Calculated properties

crystal  symmetry  system  method  surface energy per unit area [J m-2]
Ni3Si  I4/mmm  (100) surface, 5.2 Å film  DFT-PBEsol  2.49
LaYPdCu(110) slab  #216  7.5 Å thick layer  PET-OMat-S (machine-learned potential)  0.78